Relaxed structures from a DFT study of Li on Zn's site at the S core of the 30° Shockley partial in ZnS (F-43m)

They can include metastable forms and reference structures, such as a clean host or a free molecule. Learned potentials proposed many of the starting structures, and made any amorphous part.

The defect in the dipole's cell (LiS288Zn287, charge -1), relaxed in r2SCAN:
576
Lattice="20.4859 -18.6917 0.9476 19.2474 18.6917 -1.1336 0 0 15.2456" pbc="T T T"
S 10.457 8.926 -0.548
Zn 12.669 9.678 -0.454
Zn 25.905 9.774 -0.529
S 12.689 12.04 -0.457
S 25.892 12.07 -0.49
S 14.927 5.828 -0.393
S 21.56 5.834 -0.361
Zn 17.122 6.591 -0.359
Zn 23.738 6.642 -0.422
S 17.107 8.932 -0.395
S 23.715 8.956 -0.442
Zn 19.308 9.715 -0.393
S 19.314 12.049 -0.375
Zn 14.91 12.798 -0.387
Zn 21.523 12.851 -0.406
Zn 21.617 3.509 -0.275
S 21.546 15.179 -0.341
Zn 17.178 15.936 -0.303
S 24.027 -0.404 -0.072
Zn 13.003 0.375 -0.057
Zn 19.605 0.387 -0.089
Zn 26.152 0.44 -0.102
S 22.009 -3.502 0.092
Zn 17.549 -2.725 0.085
Zn 24.198 -2.744 0.117
S 15.389 -3.507 0.152
S 28.748 -3.448 0.223
S 13.256 -6.638 0.341
Zn 28.735 -5.837 0.313
Li 10.997 -2.688 0.323
Zn 30.987 -2.781 0.541
Zn 8.852 -5.787 0.557
S 8.804 -3.527 0.648
S 35.436 -3.545 0.627
Zn 4.524 -2.701 0.732
S 4.58 -0.365 0.838
S 31.175 -0.403 0.806
S 37.765 -0.413 0.756
Zn 35.602 0.383 0.801
Zn 2.425 0.408 0.913
Zn 9.062 0.305 1.004
S 35.745 2.711 0.982
Zn 4.844 3.512 1.101
Zn 31.471 3.606 1.113
S 31.449 5.896 1.179
Zn 29.252 0.628 1.318
S 9.318 2.693 1.273
S 29.256 2.871 1.349
Zn 7.124 6.59 1.272
S 11.563 5.768 1.427
Zn 27.025 6.695 1.355
S 27.014 8.99 1.366
Zn 24.813 12.876 1.42
Zn 11.568 3.366 1.474
S 24.858 5.856 1.481
Zn 13.766 6.545 1.501
Zn 20.436 6.61 1.543
S 13.777 8.909 1.459
S 20.415 8.939 1.513
Zn 15.985 9.682 1.507
Zn 22.61 9.742 1.469
S 16.005 12.03 1.519
S 22.605 12.062 1.494
Zn 18.218 12.817 1.534
S 16.13 2.711 1.616
S 22.741 2.717 1.64
Zn 18.307 3.486 1.64
Zn 24.888 3.546 1.559
S 18.249 5.824 1.554
S 18.254 15.155 1.597
Zn 20.475 15.96 1.573
S 20.735 -0.399 1.83
S 27.326 -0.388 1.833
Zn 16.295 0.369 1.809
Zn 22.894 0.394 1.816
S 14.149 -0.409 1.857
S 23.085 -15.943 2.031
S 18.69 -3.504 1.998
S 25.359 -3.492 2.042
Zn 20.866 -2.732 1.984
Zn 18.71 -15.173 2.06
S 18.764 -12.842 2.128
S 25.376 -12.827 2.129
Zn 20.975 -12.054 2.105
S 20.988 -9.717 2.121
Zn 23.195 -8.948 2.132
S 16.553 -6.613 2.137
S 23.187 -6.603 2.093
Zn 18.736 -5.831 2.086
Zn 25.39 -5.85 2.133
Zn 27.564 -2.757 2.091
Zn 14.209 -2.747 2.051
Zn 14.413 -12.032 2.208
S 14.391 -9.729 2.241
S 27.622 -9.733 2.204
Zn 16.582 -8.928 2.162
S 29.847 -6.61 2.237
S 12.105 -3.58 2.228
Zn 29.837 -8.987 2.292
Zn 12.159 -5.829 2.268
Zn 9.972 -8.919 2.387
S 9.956 -6.632 2.435
Zn 32.072 -5.888 2.392
S 32.107 -3.522 2.45
Zn 34.349 -2.774 2.535
Zn 7.78 -2.715 2.54
S 5.548 -3.506 2.64
S 34.477 -0.426 2.695
Zn 32.35 0.427 2.735
Zn 38.876 0.392 2.671
S 1.308 -0.391 2.81
S 7.806 -0.401 2.794
Zn 5.689 0.403 2.762
Zn 34.698 3.526 2.898
S 5.925 2.749 3.016
S 32.482 2.734 3.002
Zn 30.352 6.684 3.101
Zn 8.197 3.441 3.151
S 8.217 5.818 3.191
S 28.145 5.923 3.249
Zn 28.119 3.642 3.268
Zn 10.446 6.54 3.315
S 10.454 8.92 3.263
Zn 25.907 9.774 3.28
S 25.895 12.075 3.318
S 12.766 2.671 3.42
S 14.912 5.805 3.417
Zn 23.737 6.642 3.389
S 17.1 8.922 3.416
S 23.716 8.957 3.369
Zn 12.666 9.674 3.357
Zn 19.302 9.709 3.419
S 12.688 12.036 3.355
S 19.31 12.043 3.437
Zn 14.908 12.795 3.425
Zn 21.518 12.845 3.407
S 26.011 2.743 3.47
Zn 14.95 3.451 3.495
Zn 21.616 3.508 3.537
S 21.56 5.833 3.451
Zn 17.109 6.578 3.452
S 21.534 15.173 3.475
Zn 17.175 15.934 3.508
S 19.448 2.715 3.558
S 10.921 -0.54 3.672
S 17.441 -0.398 3.731
S 24.027 -0.405 3.739
Zn 19.601 0.385 3.72
Zn 26.152 0.439 3.709
Zn 12.979 0.321 3.768
Zn 22.002 -15.17 3.94
S 22.009 -3.503 3.903
Zn 17.553 -2.727 3.896
Zn 24.198 -2.745 3.929
S 19.778 -15.963 3.96
S 22.063 -12.829 4.009
Zn 24.284 -12.063 4.035
Zn 17.684 -12.049 4.04
S 24.303 -9.712 4.044
Zn 19.882 -8.941 4.028
S 19.863 -6.61 3.994
Zn 15.432 -5.823 4.047
Zn 22.056 -5.842 3.992
S 15.393 -3.512 3.961
S 28.748 -3.448 4.035
S 15.48 -12.849 4.104
S 17.683 -9.725 4.063
Zn 26.519 -8.961 4.102
S 26.524 -6.596 4.052
Zn 28.735 -5.837 4.126
Zn 11.049 -2.754 4.131
Zn 13.29 -8.95 4.16
S 13.268 -6.658 4.161
S 11.082 -9.715 4.278
Zn 8.862 -5.828 4.35
S 8.837 -3.54 4.437
S 35.434 -3.547 4.438
Zn 30.987 -2.781 4.353
Zn 4.505 -2.707 4.556
S 31.175 -0.403 4.618
S 37.761 -0.414 4.567
Zn 35.6 0.383 4.613
S 4.562 -0.375 4.663
Zn 2.411 0.409 4.73
Zn 9.137 0.294 4.781
S 35.744 2.711 4.794
Zn 4.838 3.507 4.924
Zn 31.47 3.605 4.925
S 31.449 5.895 4.993
Zn 29.252 0.628 5.131
S 9.327 2.673 5.06
Zn 7.122 6.586 5.092
S 29.256 2.87 5.161
S 11.562 5.761 5.236
Zn 27.025 6.694 5.166
S 27.015 8.99 5.176
Zn 24.815 12.871 5.235
Zn 11.572 3.364 5.285
S 24.858 5.856 5.292
Zn 13.765 6.539 5.312
S 13.775 8.903 5.269
S 20.414 8.938 5.323
Zn 15.982 9.678 5.319
Zn 22.609 9.741 5.28
S 16.002 12.026 5.331
S 22.608 12.061 5.305
Zn 18.214 12.813 5.346
S 16.122 2.708 5.422
Zn 18.301 3.484 5.449
Zn 24.889 3.545 5.37
S 18.245 5.822 5.364
Zn 20.433 6.608 5.354
S 18.247 15.152 5.409
Zn 20.465 15.958 5.389
S 22.742 2.716 5.451
S 20.735 -0.4 5.639
S 27.325 -0.388 5.644
Zn 16.304 0.37 5.624
Zn 22.894 0.393 5.627
S 14.162 -0.412 5.68
S 23.079 -15.944 5.845
S 18.692 -3.506 5.81
Zn 20.868 -2.732 5.795
Zn 18.71 -15.173 5.872
S 18.764 -12.843 5.94
S 25.375 -12.832 5.944
Zn 20.975 -12.055 5.918
S 20.988 -9.718 5.934
Zn 23.195 -8.95 5.946
S 23.187 -6.604 5.905
Zn 25.39 -5.851 5.948
Zn 18.741 -5.833 5.897
S 25.359 -3.494 5.854
Zn 27.564 -2.758 5.903
Zn 14.251 -2.734 5.859
Zn 14.414 -12.037 6.022
S 27.621 -9.738 6.019
Zn 16.584 -8.933 5.974
S 16.558 -6.617 5.95
S 29.846 -6.614 6.049
S 12.119 -3.579 6.043
S 14.394 -9.735 6.058
Zn 29.836 -8.992 6.104
Zn 12.159 -5.86 6.067
Zn 9.975 -8.928 6.197
S 9.956 -6.636 6.242
Zn 32.071 -5.89 6.203
S 32.106 -3.524 6.261
Zn 34.348 -2.776 6.347
S 5.571 -3.509 6.441
Zn 7.797 -2.699 6.359
S 34.477 -0.427 6.508
Zn 32.35 0.426 6.547
Zn 38.868 0.393 6.483
S 1.296 -0.394 6.623
S 7.829 -0.397 6.551
Zn 5.705 0.39 6.573
Zn 34.698 3.525 6.71
S 5.934 2.737 6.826
S 32.481 2.734 6.814
Zn 30.353 6.686 6.914
Zn 8.21 3.415 6.959
S 8.222 5.798 7.001
Zn 28.12 3.643 7.079
S 28.146 5.925 7.061
Zn 10.447 6.531 7.128
S 10.453 8.913 7.074
Zn 25.906 9.769 7.093
S 25.895 12.07 7.13
S 12.767 2.67 7.231
S 14.912 5.803 7.229
Zn 23.737 6.64 7.2
S 17.1 8.92 7.227
S 23.715 8.955 7.18
Zn 12.665 9.67 7.168
Zn 19.301 9.708 7.23
S 12.686 12.033 7.166
S 19.309 12.042 7.247
Zn 14.906 12.793 7.236
Zn 21.518 12.844 7.218
S 26.012 2.744 7.281
Zn 14.952 3.449 7.307
Zn 21.615 3.507 7.347
S 21.559 5.832 7.261
Zn 17.108 6.577 7.263
S 21.539 15.171 7.281
Zn 17.173 15.934 7.322
S 19.446 2.715 7.367
S 10.919 -0.533 7.506
S 17.448 -0.399 7.544
S 24.027 -0.405 7.55
Zn 19.607 0.385 7.531
Zn 26.152 0.44 7.52
Zn 12.981 0.322 7.583
S 22.011 -3.503 7.713
Zn 17.555 -2.727 7.706
Zn 24.199 -2.744 7.74
S 19.777 -15.963 7.773
Zn 22.002 -15.171 7.757
S 22.064 -12.83 7.822
Zn 19.882 -8.942 7.84
S 19.864 -6.61 7.806
Zn 22.057 -5.842 7.803
S 15.393 -3.516 7.771
S 28.748 -3.45 7.846
S 15.481 -12.851 7.918
Zn 17.684 -12.05 7.853
Zn 24.287 -12.067 7.851
S 17.684 -9.726 7.876
S 24.304 -9.716 7.857
Zn 26.521 -8.971 7.92
S 26.524 -6.603 7.866
Zn 15.437 -5.83 7.858
Zn 28.734 -5.84 7.937
Zn 13.289 -8.945 7.971
S 13.264 -6.649 7.971
Zn 11.021 -2.734 7.969
S 11.082 -9.711 8.092
Zn 8.861 -5.84 8.166
S 8.835 -3.556 8.241
Zn 30.986 -2.782 8.164
S 35.432 -3.549 8.25
Zn 4.513 -2.71 8.361
S 31.174 -0.404 8.43
S 37.761 -0.415 8.382
Zn 35.599 0.382 8.426
S 4.557 -0.382 8.459
Zn 2.412 0.407 8.535
Zn 9.116 0.266 8.622
S 35.744 2.71 8.607
Zn 4.855 3.495 8.742
Zn 31.471 3.607 8.737
S 31.449 5.897 8.805
Zn 29.252 0.629 8.942
S 9.34 2.653 8.87
Zn 7.138 6.556 8.915
S 29.256 2.872 8.972
S 11.564 5.757 9.048
Zn 27.025 6.696 8.978
S 27.016 8.993 8.989
Zn 11.577 3.357 9.104
S 24.858 5.858 9.103
Zn 13.765 6.54 9.124
S 13.775 8.904 9.081
S 20.413 8.937 9.135
Zn 15.983 9.679 9.13
Zn 22.609 9.738 9.093
S 16.003 12.027 9.142
S 22.605 12.057 9.116
Zn 24.812 12.866 9.05
S 16.126 2.71 9.233
Zn 24.889 3.546 9.181
S 18.247 5.823 9.175
Zn 20.435 6.608 9.165
Zn 18.216 12.814 9.157
S 18.252 15.153 9.219
Zn 20.472 15.959 9.196
S 22.742 2.718 9.262
Zn 18.304 3.486 9.259
Zn 16.314 0.374 9.436
Zn 22.896 0.394 9.438
S 14.175 -0.412 9.485
S 20.737 -0.399 9.452
S 27.326 -0.388 9.455
S 18.694 -3.504 9.618
Zn 20.871 -2.731 9.606
S 23.087 -15.946 9.657
Zn 18.709 -15.173 9.685
Zn 20.974 -12.055 9.73
S 20.987 -9.718 9.746
S 23.186 -6.603 9.717
Zn 18.741 -5.832 9.709
S 25.358 -3.493 9.665
Zn 27.564 -2.757 9.714
Zn 14.255 -2.732 9.673
S 18.764 -12.843 9.752
S 25.381 -12.841 9.757
Zn 14.413 -12.034 9.833
S 27.625 -9.758 9.833
Zn 16.584 -8.932 9.786
Zn 23.193 -8.949 9.756
S 16.558 -6.616 9.763
Zn 25.389 -5.85 9.757
S 12.12 -3.57 9.838
S 14.393 -9.731 9.868
Zn 29.835 -8.996 9.914
S 29.846 -6.618 9.859
Zn 12.155 -5.853 9.887
Zn 9.975 -8.92 10.014
Zn 32.07 -5.892 10.014
S 9.953 -6.628 10.062
S 32.105 -3.525 10.072
S 5.561 -3.522 10.248
Zn 34.348 -2.776 10.158
Zn 7.779 -2.683 10.161
S 34.476 -0.427 10.32
Zn 38.876 0.392 10.296
S 1.306 -0.393 10.435
S 7.832 -0.429 10.358
Zn 5.742 0.361 10.358
Zn 32.349 0.427 10.358
Zn 34.698 3.526 10.522
S 5.947 2.719 10.642
S 32.482 2.734 10.625
Zn 30.352 6.691 10.726
Zn 8.24 3.323 10.8
S 8.234 5.749 10.823
Zn 28.12 3.645 10.89
S 28.146 5.927 10.872
Zn 10.44 6.531 10.934
S 10.452 8.913 10.883
Zn 25.909 9.776 10.907
S 25.899 12.076 10.944
S 12.776 2.67 11.047
S 14.918 5.807 11.039
Zn 23.739 6.643 11.012
S 17.103 8.924 11.038
S 23.718 8.958 10.992
Zn 12.664 9.671 10.978
Zn 19.304 9.711 11.042
S 12.687 12.035 10.976
Zn 14.907 12.795 11.047
Zn 21.521 12.848 11.029
S 26.012 2.745 11.092
Zn 14.954 3.451 11.119
S 21.561 5.835 11.073
Zn 17.113 6.581 11.074
S 19.312 12.045 11.058
S 21.543 15.175 11.091
Zn 17.177 15.935 11.132
S 19.45 2.718 11.177
Zn 21.618 3.51 11.159
S 10.893 -0.501 11.298
Zn 19.609 0.388 11.344
Zn 26.153 0.441 11.332
S 17.451 -0.395 11.358
S 24.028 -0.404 11.361
Zn 12.982 0.298 11.38
S 22.009 -3.502 11.526
Zn 17.562 -2.724 11.516
S 19.78 -15.964 11.583
Zn 22.005 -15.173 11.564
S 22.064 -12.831 11.632
S 19.863 -6.609 11.619
Zn 22.056 -5.841 11.615
S 15.403 -3.509 11.577
Zn 24.198 -2.743 11.551
S 15.48 -12.849 11.729
Zn 24.286 -12.066 11.656
Zn 17.684 -12.049 11.664
S 17.683 -9.725 11.688
S 24.303 -9.714 11.665
Zn 26.521 -8.967 11.722
Zn 19.881 -8.94 11.651
S 26.525 -6.601 11.674
Zn 15.432 -5.822 11.669
Zn 28.735 -5.84 11.747
S 28.748 -3.45 11.657
Zn 13.287 -8.938 11.783
S 13.264 -6.644 11.781
Zn 11.041 -2.713 11.785
S 11.081 -9.706 11.906
Zn 8.862 -5.807 11.993
Zn 30.986 -2.782 11.975
S 8.832 -3.526 12.053
S 35.435 -3.547 12.061
Zn 4.519 -2.704 12.166
S 31.174 -0.403 12.241
S 37.764 -0.414 12.192
Zn 35.602 0.383 12.236
S 4.58 -0.373 12.271
Zn 2.43 0.406 12.346
S 35.745 2.71 12.417
Zn 4.851 3.505 12.533
Zn 31.471 3.607 12.548
S 31.449 5.897 12.615
Zn 7.134 6.575 12.696
Zn 29.252 0.63 12.753
S 9.405 2.659 12.75
S 29.256 2.872 12.783
Zn 27.027 6.7 12.79
S 27.018 8.995 12.801
Zn 11.61 3.42 12.916
S 11.58 5.798 12.859
S 24.86 5.859 12.915
Zn 13.783 6.56 12.933
S 13.782 8.919 12.892
S 20.417 8.942 12.946
Zn 15.99 9.687 12.941
Zn 22.612 9.745 12.903
S 22.609 12.064 12.927
Zn 24.819 12.879 12.863
S 16.133 2.719 13.045
Zn 24.889 3.548 12.993
S 18.251 5.828 12.987
Zn 20.439 6.613 12.976
S 16.007 12.034 12.953
Zn 18.22 12.819 12.968
S 18.256 15.157 13.031
Zn 20.477 15.962 13.007
Zn 9.783 0.284 13.1
S 22.743 2.718 13.074
Zn 18.31 3.491 13.07
Zn 16.309 0.381 13.246
S 14.169 -0.401 13.3
S 20.737 -0.398 13.265
S 27.326 -0.388 13.267
Zn 22.896 0.395 13.25
S 18.691 -3.502 13.433
Zn 20.867 -2.73 13.419
S 23.089 -15.945 13.466
Zn 18.71 -15.173 13.495
Zn 20.975 -12.054 13.539
S 23.186 -6.602 13.527
Zn 18.737 -5.829 13.521
S 25.358 -3.492 13.476
Zn 27.564 -2.757 13.525
Zn 14.241 -2.734 13.475
S 18.764 -12.842 13.563
S 25.38 -12.832 13.561
Zn 14.413 -12.031 13.644
S 20.987 -9.717 13.556
S 27.625 -9.745 13.635
Zn 16.582 -8.927 13.597
Zn 23.194 -8.948 13.566
S 16.554 -6.612 13.574
Zn 25.389 -5.85 13.567
S 12.129 -3.537 13.635
S 14.392 -9.729 13.678
Zn 29.838 -8.992 13.724
S 29.847 -6.614 13.67
Zn 12.152 -5.798 13.69
Zn 9.975 -8.903 13.826
Zn 32.072 -5.889 13.825
S 9.956 -6.614 13.878
S 32.107 -3.523 13.883
Zn 34.35 -2.775 13.969
Zn 7.803 -2.699 14.012
S 5.564 -3.505 14.057
S 34.477 -0.426 14.13
Zn 38.879 0.393 14.105
S 1.311 -0.39 14.244
S 7.816 -0.395 14.217
Zn 5.715 0.419 14.171
Zn 32.35 0.427 14.169
Zn 34.698 3.527 14.332
S 32.482 2.734 14.436
S 5.947 2.76 14.445
Zn 30.352 6.69 14.535
Zn 8.231 3.444 14.584
S 8.226 5.821 14.623
Zn 28.119 3.644 14.702
S 28.146 5.926 14.684
Zn 10.452 6.547 14.751
S 12.802 2.725 14.86
S 26.011 2.744 14.904
Zn 14.983 3.479 14.935
S 19.449 2.717 14.991
S 10.893 -0.374 15.085
S 17.446 -0.395 15.168
S 19.78 -15.963 15.394
Zn 22.004 -15.171 15.373
S 22.065 -12.83 15.442
S 19.862 -6.609 15.429
Zn 22.056 -5.841 15.426
S 15.48 -12.849 15.539
Zn 24.286 -12.063 15.464
Zn 17.684 -12.048 15.475
S 17.683 -9.724 15.498
S 24.304 -9.712 15.475
Zn 26.521 -8.964 15.531
Zn 19.881 -8.94 15.462
S 26.525 -6.598 15.484
Zn 15.423 -5.818 15.48
Zn 13.285 -8.931 15.59
S 11.082 -9.708 15.713
